First-principles data

DFT (PBE) predicts that a (10-14)-oriented ScTiN2 surface (R-3m, No. 166) has a PBE Ea for dissociative adsorption of H2(g) of 0.63 eV, a ΔE‡ for H2 dissociation relative to the adsorbed molecule (GGA-PBE) of 0.71 eV, a transition-state energy for H2 dissociation (PBE) of 0.63 eV, a PBE E_ads of molecular H2 of -0.08 eV and a PBE dissociative adsorption energy of H2 with fragments on adjacent sites of 0.60 eV.